Calculated properties

According to HISS, a molecule of N2 occupying an interstice of the amorphous InGaZnO4 network (EF = E_CBM, with respect to N2(g)) (remark: a learned potential made the glass; not checked against measurements; without dispersion) has a standard deviation of the defect formation energy over void-adjacent sites (q = 0) of 0.51 eV.